We ran LDA (VWN) on MnP-type PtGe (space group Pnma) (+2% uniaxial strain along [010]) and found that its DOS near EF (about ±0.2 eV) is 0.291 states/eV per atom.

When Li2CdSnSi2 (space group R3m) (on the lattice of Li2CdSnGe2) is calculated with r2SCAN, the DOS near EF (about ±0.2 eV) is 0.132 states/eV per atom.

We ran PBE on Ru7Co (space group Im-3m) (on the lattice of Fe7Co) and found that its DOS near EF (about ±0.2 eV) is 1.490 states/eV per atom, its degree of spin polarisation around EF is -4.73 % and its max. atomic spin moment ms is 1.094 Bohr magnetons.

When Ti3MoCN (space group Imm2) (+1.5% uniaxial strain along [010]) is calculated with PBE, the DOS near EF (about ±0.2 eV) is 0.480 states/eV per atom, the strain-induced change in total energy is 2.682 meV per atom and the uniaxial normal stress (compression negative) is 4.569 GPa.

We ran LDA on HfZr2N3 (space group P-3m1) and found that its DOS near EF (about ±0.2 eV) is 0.301 states/eV per atom.

We ran LDA on AgIn (space group R-3m) (+3% biaxial strain in the (0001) plane, other dimensions held) and found that its DOS near EF (about ±0.2 eV) is 0.366 states/eV per atom and its mean Fermi velocity ⟨vF⟩ is 11.65 10⁵ m/s.

We ran r2SCAN on LiPtCd2 (space group Fm-3m) (on the lattice of LiPtIn2) and found that its DOS near EF (about ±0.2 eV) is 0.314 states/eV per atom and its mean Fermi velocity ⟨vF⟩ is 10.65 10⁵ m/s.

We ran LDA (VWN) on LaPd2Ge2 (space group I4/mmm) and found that its DOS near EF (about ±0.2 eV) is 0.582 states/eV per atom.

We ran PBE on CsKCrF6 (space group F-43m) (on the lattice of CsKMoF6) and found that its DOS near EF (about ±0.2 eV) is 0.847 states/eV per atom, its degree of spin polarisation around EF is 100 % and its max. atomic spin moment ms is 2.061 Bohr magnetons.

We ran r2SCAN on AgSe (space group F-43m) and found that its DOS near EF (about ±0.2 eV) is 0.887 states/eV per atom and its mean Fermi velocity ⟨vF⟩ is 5.076 10⁵ m/s.

We ran GFN1-xTB (tight binding) on Ge9C (space group Cm) (+3% biaxial strain in the (010) plane) and found that its DOS near EF (about ±0.2 eV) is 0.040 states/eV per atom, its strain-induced change in total energy is 16.83 meV per atom and its mean biaxial stress (tension positive) is 4.017 GPa.

We ran WC on TaVW2 (space group Pmmm) and found that its DOS near EF (about ±0.2 eV) is 0.905 states/eV per atom and its mean Fermi velocity ⟨vF⟩ is 4.988 10⁵ m/s.

We ran LDA on FeNiB (space group Fmmm) (-2% biaxial strain in the (010) plane) and found that its DOS near EF (about ±0.2 eV) is 0.782 states/eV per atom, its degree of spin polarisation around EF is -19.99 % and its max. atomic spin moment ms is 1.887 Bohr magnetons.

We ran RPBE on LiCaPb2 (space group F-43m) and found that its DOS near EF (about ±0.2 eV) is 0.454 states/eV per atom, its mean Fermi velocity ⟨vF⟩ is 6.374 10⁵ m/s, its elastic stiffness c11 is 20.63 GPa, its elastic stiffness c12 is 29.62 GPa and its elastic stiffness c44 is 9.85 GPa.

We ran PBEsol on BaCaTa2O6 (space group I-42m) (on the lattice of SrCaTa2O6) and found that its DOS near EF (about ±0.2 eV) is 0.246 states/eV per atom.

We ran r2SCAN on LuOs2Si2 (space group I4/mmm) (+3% biaxial strain in the (100) plane, other dimensions held) and found that its DOS near EF (about ±0.2 eV) is 0.560 states/eV per atom, its strain-induced change in total energy is 35.63 meV per atom and its mean biaxial stress (tension positive) is 10.91 GPa.

When B2 ruthenium monoaluminide (space group Pm-3m) (+1% biaxial strain in the (111) plane, other dimensions held) is calculated with PBEsol, the DOS near EF (about ±0.2 eV) is 0.812 states/eV per atom, the mean Fermi velocity ⟨vF⟩ is 5.464 10⁵ m/s, the strain-induced change in total energy is 4.093 meV per atom and the mean biaxial stress (tension positive) is 5.031 GPa.

We ran PBE on tetragonal La2CoO4 (space group I4/mmm) and found that its DOS near EF (about ±0.2 eV) is 0.389 states/eV per atom, its degree of spin polarisation around EF is -64.24 % and its max. atomic spin moment ms is 1.453 Bohr magnetons. Experiment gives La2CoO4 (Cmce) an ordered moment of 2.9 μB (for Co).

We ran TPSS on Cu2PdSn (space group P2_1/m) and found that its DOS near EF (about ±0.2 eV) is 0.355 states/eV per atom.

We ran vdW-DF-C09 on Pb2Ti2P3Cl3 (space group P-6m2) (at 1.5 GPa) and found that its DOS near EF (about ±0.2 eV) is 0.389 states/eV per atom.

We ran PBEsol on Cu2Cl3 (space group R-3c) and found that its DOS near EF (about ±0.2 eV) is 1.156 states/eV per atom.

When CrTiZrN3 (space group Imm2) (+0.5% biaxial strain in the (001) plane) is calculated with PBE, the DOS near EF (about ±0.2 eV) is 0.357 states/eV per atom, the degree of spin polarisation around EF is -18.64 %, the max. atomic spin moment ms is 2.135 Bohr magnetons, the strain-induced change in total energy is 0.712 meV per atom and the mean biaxial stress (tension positive) is 2.307 GPa.

When MnZnO2 (space group I41/amd) is calculated with PBE, the DOS near EF (about ±0.2 eV) is 0.083 states/eV per atom, the degree of spin polarisation around EF is 66.48 % and the max. atomic spin moment ms is 4.342 Bohr magnetons.

We ran r2SCAN on KGdIr2S6 (space group P4/mmm) (at 2 GPa) (remark: doubtful: the run may have ended in a false, metastable or unconverged electronic or spin state) and found that its DOS near EF (about ±0.2 eV) is 1.189 states/eV per atom and its degree of spin polarisation around EF is -3.01 %.

We ran r²SCAN+rVV10 on Cu4AlSi (space group P-6m2) and found that its DOS near EF (about ±0.2 eV) is 0.267 states/eV per atom.

We ran PBEsol on GaP (space group P4/mmm) and found that its DOS near EF (about ±0.2 eV) is 0.483 states/eV per atom and its mean Fermi velocity ⟨vF⟩ is 11.74 10⁵ m/s.

When SnPb4Ge5 (space group I-4) is calculated with rSCAN, the DOS near EF (about ±0.2 eV) is 0.108 states/eV per atom.

We ran LDA on ordered Zr0.5Ti0.5Te2 (space group P-3m1) and found that its DOS near EF (about ±0.2 eV) is 0.417 states/eV per atom.

When Ta3CN2 (space group Amm2) (+1.5% biaxial strain in the (010) plane, other dimensions held) is calculated with revPBE (remark: doubtful: the average over energy may be far from the value at the Fermi level itself, and can even change the other way), the DOS near EF (about ±0.2 eV) is 0.221 states/eV per atom.

We ran r²SCAN+D3(BJ) on In2S2Te (space group I4/mmm) and found that its DOS near EF (about ±0.2 eV) is 0.739 states/eV per atom.

We ran PBEsol on Ag2Al3 (space group P-3m1) and found that its DOS near EF (about ±0.2 eV) is 0.344 states/eV per atom.

When TaWCN (space group Pmm2) (-1% biaxial strain in the (001) plane) is calculated with PBEsol, the DOS near EF (about ±0.2 eV) is 0.093 states/eV per atom, the strain-induced change in total energy is 6.015 meV per atom and the mean biaxial stress (tension positive) is -9.023 GPa.